Computed values

compound, case, method, restoring force on Mg at 4.75 fs [eV/Å], restoring force on Mg at 9.74 fs [eV/Å], restoring force on Mg at 14.03 fs [eV/Å], restoring force on Mg at 19.34 fs [eV/Å], restoring force on Mg at 24.07 fs [eV/Å], restoring force on Mg at 30.46 fs [eV/Å]
"fluorinated MgO(111), with 13.1 bridging F per nm²", "recoil ejection of Mg from the surface, Mg kicked along the outward surface normal with 16.58 eV, bonded by 3 Mg-O and 3 Mg-F bonds, 0.96 Å beneath the topmost atom, 0.91 nm² supercell, T = 0 K, single trajectory", r2SCAN molecular dynamics, 3.32, 1.48, 1.44, 3.76, 4.89, 4.81